Calculations on the H interstitial (H_i) in cubic CdMg3Te4 in P-43m, #215 (an ordered alloy) with DD-RSH-CAM yield a distance between H and its nearest neighbor Te in the +1 charge state of 1.68 Å and a distance between H and its nearest neighbor Mg in the -1 charge state of 2.04 Å.